formula  case  theory  remark  result
C on N's site with added H near the interface of SiO2 on the polar faces of GaN  3.9 Å deep in GaN, interface 1, Ga-face (0001) GaN/SiO2  HSE06 hybrid DFT  one site in one model; this method missed its lab check  isotropic C-13 hyperfine coupling of the atom with the most spin (charge state +1) 48.5 MHz
C at an interstitial site near the interface between (1-100)-oriented 4H-SiC and its SiO2 overlayer  1.0 Å into the amorphous SiO2 from interface 2, bonded to 1 C + 1 O at charge +2, bonded to 1 C + 1 O + 1 Si at charge -2  HSE06 hybrid DFT  one site in one model; this method missed its lab check  isotropic C-13 hyperfine coupling of the atom with the most spin (charge state +1) 452.1 MHz
C on O's site with added H near the interface of amorphous Al2O3 on β-Ga2O3(-201)  0.8 Å into the β-Ga2O3 from interface 1  HSE06 hybrid DFT  one site in one model; the passivant doesn't stay bonded at the defect; this method missed its lab check  isotropic C-13 hyperfine coupling of the atom with the most spin (charge state +4) 48.3 MHz